amorphous InGaZnO4 of low density (4.75 g/cm³), In atom (neighbours O at 2.07, 2.08, 2.15, 2.18 and 2.36 Å; nearest metal Zn at 3.04 Å; 2.5 Å from the defect) at an O vacancy (charge +1; the missing O was bonded to 2 In and 1 Zn; nearest metals In at 2.0 Å, In at 2.5 Å, Zn at 2.7 Å, Ga at 3.3 Å and In at 3.6 Å) by LAK on r²SCAN geometries (remark: a learned potential made the glass; this form is never the stable one in HSE06) → net s spin on the atom (in its PAW sphere) -0.001 electrons, net p spin on the atom (in its PAW sphere) -0.002 electrons, net d spin on the atom (in its PAW sphere) 0.002 electrons
a-InGaZnO (In:Ga:Zn = 2:1:2), Zn atom (bonded to 5 O; 3.38 Å from the defect) at interstitial H (charge +1; as a hydroxyl; nearest metals Ga at 2.3 Å, Zn at 2.4 Å, Ga at 2.5 Å, Ga at 2.9 Å and In at 3.3 Å) by HSE06 on r²SCAN geometries (remark: such values missed their lab check; a learned potential made the glass; includes a lasting rearrangement of the glass) → quadrupole coupling C_Q of ⁶⁷Zn -19.7 MHz
beta-Si3N4 (P63/m), C on Si's site next to P on Si's site, charge -1, atom: C with 3 N at 1.51 to 1.53 Å and 1 Si at 1.95 Å, part of the defect by r²SCAN ΔSCF (remark: such values missed their lab check) → core-level C 1s binding-energy shift (relative to C on Si's site at charge 0) -4.10 eV, initial-state part of the C 1s shift (relative to C on Si's site at charge 0) -4.09 eV, final-state (screening) part of the C 1s shift (relative to C on Si's site at charge 0) -0.01 eV
the gas-phase reaction HfCl3(NEtMe) → HfCl3(NHMe) + C2H4 by transition-state theory on r²SCAN-D4//PBE0-D3(BJ) (remark: not checked against measurements) → log10 of the high-pressure rate constant in s⁻¹ (200 °C) -21.0, log10 of the high-pressure rate constant in s⁻¹ (300 °C) -15.0, log10 of the high-pressure rate constant in s⁻¹ (400 °C) -10.7
ferroelectric LiTaO3 (R3c), Hf on Li's site by DD-RSH-CAM (remark: this charge state isn't settled) → distance from the Hf atom to its nearest neighbour, O (charge +3) 2.03 Å, displacement of the Hf atom from the lattice site (charge +3) 0.02 Å, distance from the Hf atom to its nearest neighbour, O (charge +2) 2.05 Å, displacement of the Hf atom from the lattice site (charge +2) 0.17 Å
W(110) with adsorbed H2Se and no other surface species or termination layer, coverage 0.88 per nm², intact by vdW-DF2 (remark: the same calculation in r2SCAN+rVV10 missed its lab check; at best metastable, as a reacted form is lower in r2SCAN+rVV10) → adsorption energy (negative if bound) -0.59 eV
hafnium nitride (HfN) (Fm-3m, No. 225), F bound to the N vacancy, F next to 6 Hf, including the vacancy's formation, F taken from F2 gas, removed N referred to the pure element by PBEsol on rescaled r²SCAN geometries (remark: not checked against measurements) → solution energy (without zero-point energy) 1.27 eV, solution energy (with zero-point energy from r2SCAN) 1.27 eV
gas-phase reaction BiMe2(SiH3) → BiMe2 + SiH3 by ωB97M(2)//PBE0-D3(BJ) (remark: not checked against measurements) → bond dissociation enthalpy at 298 K 222.5 kJ/mol